Computed values

compound & space group & theory & remark & area-normalized bulk ballistic conductance G_bal/A along [111] at room temperature [×10¹⁵ S/m²] \\
\hline
Nb3Al & Pm-3n & PBEsol + non-self-consistent spin-orbit coupling on rescaled r2SCAN geometries & not checked against measurements & 0.945 \\